Computed values

ordered Ga0.75Al0.25P (space group P-43m), Ba-for-Al substitution, atomically ordered alloy by DFT-r2SCAN => minimum Ba–P interatomic distance in charge state 0 2.83 Å, magnitude of the Ba displacement from its lattice site for defect charge 0 0.81 Å, minimum Ba–P interatomic distance in charge state -1 2.89 Å, magnitude of the Ba displacement from its lattice site for defect charge -1 0.61 Å